Simulation summary

Calculations on BaAl2Si2 (Pnma, orthorhombic) (after r2SCAN structural relaxation, unit cell with b < a < c) with GGA-PBEsol yield a specific Sharvin conductance, (001) plane of 0.0456 ×10¹⁵ S/m², a specific Sharvin conductance, (100) plane of 0.0633 ×10¹⁵ S/m², a specific Sharvin conductance, (010) plane of 0.0956 ×10¹⁵ S/m², a specific Sharvin conductance, (110) plane of 0.0939 ×10¹⁵ S/m², a specific Sharvin conductance, (101) plane of 0.0567 ×10¹⁵ S/m² and a specific Sharvin conductance, (011) plane of 0.0913 ×10¹⁵ S/m².

Calculations on (2,4-dimethylpentadienyl)(ethylcyclopentadienyl)ruthenium adsorbed on Ru(0001), with a quarter layer of O in hcp hollows (2×2) (molecularly adsorbed at 0.99 per nm²) with vdW-DF2 (remark: not checked against measurements) yield an adsorption energy E_ads (negative = exothermic) of -1.02 eV.

Calculations on a free-standing (100) slab of monoclinic (P21/c) HfO2 with 2 cation layers (pristine surface) with r²SCAN+rVV10 (remark: not checked against measurements) yield a γ_surf (mean of both faces) of 2.05 J m-2, a relative energy with the bulk monoclinic (P21/c) phase set to zero of 1737.6 meV per cation and an unsigned vacuum potential jump ΔV_vac between opposite faces of 0.00 eV.

Calculations on near-interface N_O plus H in an a-Al2O3/a-InGaZn4O7 stack (depth in a-InGaZn4O7 = 6.4 Å, relative to interface 1) with HSE (remark: one site in one model) yield an integrated spin density in charge state +1 of 1 μB and a max. Hirshfeld spin per atom (N, q = +1) of 0.65 μB.

Calculations on vacancy-mediated Ru diffusion in Ta2C (P-3m1, trigonal) (at a Ta lattice site with a paired Ta vacancy, rich limits bounded by the pure elements or by spontaneously forming vacancies, no competing compounds included) with RPBE on r²SCAN geometries (remark: the same calculation in r2SCAN missed its lab check; a structure wasn't relaxed in its final electronic state; diffusion in real samples may be far faster) yield an activation energy for diffusion including vacancy formation in the tantalum-rich limit of 7.58 eV and an activation energy for diffusion including vacancy formation in the carbon-rich limit of 6.59 eV.

Calculations on an O atom (of a hydroxyl; neighbours In at 2.07 Å (which has 6 O), In at 2.11 Å (6 O); H at 0.977 Å; 0.98 Å from the defect) at an O vacancy holding two H (charge +2; as one H on metal and a hydroxyl; the missing O was bonded to 2 Ga and 2 Zn; nearest metals Ga at 1.8 Å, Ga at 1.9 Å, Zn at 2.6 Å, Zn at 3.4 Å and Zn at 3.6 Å) in amorphous InGaZnO4 of low density (5.24 g/cm³) with r²SCAN (remark: such values missed their lab check; a learned potential made the glass; includes a lasting rearrangement of the glass; the sign means little, as η is near 1) yield a C_Q(¹⁷O) of 6.49 MHz and an asymmetry parameter η of the electric field gradient tensor of 0.99.

Calculations on F adlayer on the mixed Ni/Si-terminated NiSi(111) surface (in-plane cell area 1.16 nm²) with rev-vdW-DF2 (remark: not checked against measurements; the surface itself rearranges; at best metastable in rev-vdW-DF2; may be far too high, as forms that rebuild the surface were set aside) yield an adsorbate formation energy averaged over the layer, 14.7 nm⁻², with the chemical potential set by F2(g) of -3.60 eV.

Calculations on Ir/TiN(100) (single adatom, bare surface) with RPBE (remark: the same calculation in r2SCAN+rVV10 missed its lab check on barriers; the program warned about an electronic state) yield a ΔE_hop, easy direction of 0.441 eV.

Calculations on the band of the antisymmetric C-H stretch of CH3 bonded to C (6 modes per cell) at the reacting site after the step Hf(NEtMe)4 → Hf(NEtMe)3* + NEtMe* on pristine β-Si3N4(0001) (in-plane cell area of 1.5 nm²) with rev-vdW-DF2 (remark: such values missed their lab check in r2SCAN+rVV10; the product may have lower forms) yield a mean harmonic wavenumber weighted by IR intensity of 2995 cm-1.

With r²SCAN, we obtain for AlAs (F-43m, cubic) (under uniaxial tension along [111], all other stress components relaxed) a minimum eigenvalue of the acoustic tensor at 15% tensile strain of 20.2 GPa.

Calculations on gaseous SeMe (name: methylselenium) with ωB97X-D3(BJ) yield an internuclear separation R(Se–C) of 1.932 Å.

With r²SCAN+rVV10, we obtain for Gd,Sc-codoped m-Hf0.5Zr0.5O2 (P21/c), 6.25% Gd and 6.25% Sc per cation site, compensating V_O on 3.12% of O sites (zero pressure, one Hf14Zr14Gd2Sc2O62 SQS) (remark: not checked against measurements) a Hill bulk modulus, B_H of 200 GPa and a Hill shear modulus, G_H of 88 GPa.

With scalar-relativistic ωB97M-V, we obtain for an isolated pair of neutral H and Rh atoms (lowest electronic state found, spin-unrestricted) (remark: unlike r2SCAN's) a net number of unpaired spins at a separation of 0.3 Å of 0.00 and a net number of unpaired spins at a separation of 0.35 Å of 0.00.

With ωB97X-D3(BJ), we obtain for gaseous Ru(CO)3(PMe3)⁻ (doublet, anion of: tricarbonyl(trimethylphosphine)ruthenium) a Hirshfeld partial charge on ruthenium of 0.01 e, a charge per CO ligand (Hirshfeld) of -0.35 e, a Hirshfeld charge on the trimethylphosphine ligand of 0.05 e, a Hirshfeld spin density on Ru of 0.51, a Hirshfeld spin population per carbonyl ligand of 0.14 and a PMe3 Hirshfeld spin population of 0.07.

With CCSD(T)//ωB97X-D3(BJ), we obtain for the dissociation of an isolated GeH2(AsH3) molecule into GeH(AsH3) and H⁻ upon capture of a free electron (remark: not checked against measurements) a thermodynamic threshold energy at 0 K of 2.23 eV.

Calculations on gaseous C4HF4 (SMILES FC1(F)[C]=CC1(F)F) with ωB97M-V//ωB97X-D3(BJ) (remark: not checked against measurements) yield an adiabatic ionization energy (rearranged cation) of 7.55 eV.

With ωB97M-V without VV10//ωB97X-D3(BJ), we obtain for gaseous RhCp(CNMe) (name: (cyclopentadienyl)(methyl isocyanide)rhodium) (remark: a ground state's spin is unsure) a μ of 4.47 D.

With HSE, we obtain for a dangling Ge orbital (three Ge back-bond partners) close to the boundary between a nitrided GeO2 dielectric and (001)-oriented Ge (Ge side, 0.9 Å from interface 1, Fermi level at the top of the Ge valence band, w.r.t. H2 molecules) (remark: one site in one model; not checked against measurements) a defect formation energy from the H-passivated site, charge state +1 of 1.20 eV, a defect formation energy from the H-passivated site, charge state 0 of 0.76 eV and a defect formation energy from the H-passivated site, charge state -1 of 0.77 eV.

Calculations on the reaction [CH3O3S]* + HfCl4 → Cl* + [CH3O3S]HfCl3 at a full inhibitor layer of methanesulfonic acid (bound by MeSO3H + OH* → CH3SO3* + H2O; 3.4 per nm²) on a-SiO2 slab with 4.1 surface OH per nm² (1.45 nm² slab cell, gas phase at 10 Pa) with transition-state theory on optB88-vdW//r²SCAN+rVV10 (remark: not checked against measurements; one patch of a glass that a learned potential made; the slab has a lower form; with estimated vibrations) yield a log₁₀ of the net reaction rate per surface site (s⁻¹) at 150 °C, side reactions ignored of -2.6, a log₁₀ of the net reaction rate per surface site (s⁻¹) at 250 °C, side reactions ignored of -2.2 and a log₁₀ of the net reaction rate per surface site (s⁻¹) at 350 °C, side reactions ignored of -2.1.

Calculations on the reaction HfCpCl3 → Hf(C5H5)Cl2* + Cl* (opening one of the surface's Si-Si bonds; HfCpCl3 = trichloro(cyclopentadienyl)hafnium) on Si(100)-(2×1), with one H on each dimer atom (1.18 nm² cell) with optB88-vdW//r²SCAN+rVV10 (remark: r2SCAN+rVV10 missed its lab check on barriers) yield an activation barrier from the adsorbed state of 1.67 eV and an energy of the transition state with respect to the separated reactants of 1.04 eV.

With r²SCAN+rVV10, we obtain for the reaction 2 N (adatoms) → N2(g) (desorption of a group V dimer) at two adatoms in neighbouring hollows (bare N and bare N) on clean GaN(0001) with N adatoms, strained by +1.5% in its plane (not counting the cost of moving one adatom there from the 2×2 pattern, 1.08 nm² cell) (remark: not checked against measurements) an energy change of reaction, final state = separated products of 0.15 eV.

Calculations on the aqueous conversion of [La(C6H4O2)(H2O)7]⁺ (capped square antiprismatic, singlet, ligand bound by 2 phenolic O) to [La(C6H4O2)(H2O)6]⁺ (dodecahedral, singlet, ligand bound by 2 phenolic O) (balanced by liquid water; ligand, in any protonation state: catecholate) with PBE0-D3(BJ)/SMD//B3LYP-D4 with no outer waters (remark: not checked against measurements) yield a ΔG⦵ at 25 °C of -0.4 kJ mol⁻¹.

With rev-vdW-DF2, we obtain for solid CH3BCl5NSi (SMILES CN(B(Cl)Cl)[Si](Cl)(Cl)Cl) (molecular crystal, space group P21/m, Z = 2 in the primitive cell) (remark: this method missed its lab check on differences between like compounds) a zero-point contribution to ΔH_sub of -1.9 kJ mol⁻¹.

Calculations on gaseous SiMe(OMe)2 (name: dimethoxo(methyl)silicon) with PBE0-D3(BJ)//ωB97X-D3(BJ) (remark: not checked against measurements) yield a first vertical ionization energy of 7.44 eV, an AIE of 6.01 eV, a vertical first electron affinity of 0.35 eV, an adiabatic electron affinity EA_ad of 1.01 eV and a vertical detachment energy (VDE) of the anion of 1.75 eV.

Calculations on the H2O2 + GeH2(OH)(SnH3) reaction yielding H2O + GeH2(OH)(OSnH3) in water (1 molar in pure water, molecules treated as undissociated, explicit solvent omitted) with ωB97M-V/SMD//B3LYP-D4 (remark: checked against only a few measurements) yield a Gibbs free energy of reaction at 25 °C of -358.6 kJ mol⁻¹ and an E_el(products) − E_el(reactants) of -371.7 kJ mol⁻¹.

Calculations on an adlayer of atomic N on Si/Ti-terminated C54-TiSi2(131) (axes a < b < c) (1.11 nm² cell) with harmonic free energies on r²SCAN+rVV10//rev-vdW-DF2 (remark: not checked against measurements; rough, and ignores reactions; a lower bound, as no denser layer was counted) yield an equilibrium coverage at 200 °C and 10 Pa N2 of 16.3 per nm², an equilibrium coverage at 300 °C and 10 Pa N2 of 16.3 per nm² and an equilibrium coverage at 400 °C and 10 Pa N2 of 16.3 per nm².

With ωB97M-V//r²SCAN+rVV10, we obtain for the reaction Pb* + 2 F* + 2 Hhfac(g) → Pb vacancy + Pb(hfac)2(g) + 2 HF(g) at a top Pb atom (originally bonded to 7 F) on β-PbF2 (111) surface (surface area of 1.35 nm² per cell) (remark: r2SCAN+rVV10 missed its lab check on which materials etch; the vacancy's form may be peculiar to r2SCAN+rVV10) an overall reaction energy, normalized per atom removed of 2.01 eV.

Calculations on substitutional As on the Si site at the C core of the basal 30° Shockley partial dislocation in SiC (P63mc, hexagonal) (4H polytype, Burgers vector 1/3⟨1-100⟩, line along ⟨11-20⟩, glide plane (0001), core structure: glide set, with its core atoms paired along the line, one defect per 12.3 Å of line) with HSE06 on r²SCAN geometries (remark: the same calculation in r2SCAN missed its lab check in Si) yield an E_b to the dislocation (q = +1, E_b > 0 attractive) of 0.23 eV.

With r²SCAN + a Boltzmann size-effect model, we obtain for C54 TiGe2 (Fddd) (averaged over orientations, single crystal with fully diffuse surfaces, with a the shortest axis and c the longest) (remark: not checked against measurements; its bulk resistivity comes from a calculation that missed its lab check) a thin-film resistivity at 295 K and 5 nm thickness of 27.8 uOhm cm, a thin-film resistivity at 295 K and 10 nm thickness of 21.0 uOhm cm, a thin-film resistivity at 295 K and 20 nm thickness of 17.3 uOhm cm and a thin-film resistivity at 295 K and 50 nm thickness of 15.1 uOhm cm.

Calculations on self-trapped holes (a peroxide at charge +2) in amorphous In-Ga oxide (In:Ga = 3:1) (on atoms within a few Å of an O site at the top of the valence band, originally bonded to In at 2.01 Å, In at 2.09 Å, In at 2.11 Å, Fermi level at the conduction band minimum, against the perfect film) with DD-PBE0 (remark: a learned potential made the glass; not checked against measurements, and a related check on crystals missed; a single hole may be bound too weakly; one site in one model) yield a charged-state formation energy (q = +1) of 1.85 eV.

Calculations on the reaction C2H4(g) → C2H4* (addition to dangling bonds; one C atom bonds to each site) at the two atoms of one dimer (bare Ge and bare Ge) on 2×1 reconstruction of the clean Si(001) surface (A = 2.36 nm² per surface cell) with transition-state theory on RPBE//r²SCAN+rVV10 (remark: r2SCAN+rVV10 missed its lab check on barriers) yield a log10(rate/s⁻¹) per free site from the gas at 1 Torr, 400 °C of 0.2, a log10(rate/s⁻¹) per free site from the gas at 1 Torr, 600 °C of 0.6, a log10(rate/s⁻¹) per free site from the gas at 1 Torr, 800 °C of 0.9 and a log10(rate/s⁻¹) per free site from the gas at 1 Torr, 1000 °C of 1.1.

Calculations on the removal of one surface atom as AlF3(g) on AlN(10-10) from a bare start, with 6.5 N per nm² substituted, each by 3 F (surface area of 0.93 nm² per cell) with r²SCAN+rVV10 (remark: not checked against measurements; a rebuilt layer, which a real surface needn't reach; an upper bound) yield a ΔE_rem (minimum over sites found, any ligands supplied by the surface) of 3.40 eV.